Calculated properties

3C-silicon carbide, Hf at the C position, charge state +2, off-site Hf (interstitial–vacancy-like), free-carrier scattering neglected, defect concentration 1×10²⁰ cm⁻³ / r2SCAN + T-matrix and Boltzmann transport (remark: this method missed its lab check on dopants that give free carriers; the defect's scattering is probably a little low; may not be converged in the phonon mesh) / thermal conductivity (lattice part, 200 K) 146 W/(m·K) / thermal conductivity (lattice part, 400 K) 102 W/(m·K) / thermal conductivity (lattice part, 600 K) 80.9 W/(m·K)
alpha-Al2O3 (space group R-3c), Se on O's site, neutral, 1e20 defects/cm³, averaged over directions / HSE06 (partly with r2SCAN force constants) + T-matrix and Boltzmann transport (remark: the same calculation in r2SCAN missed its lab check) / thermal conductivity (lattice part, 200 K) 42.8 W/(m·K) / thermal conductivity (lattice part, 400 K) 20.1 W/(m·K) / thermal conductivity (lattice part, 600 K) 13.9 W/(m·K)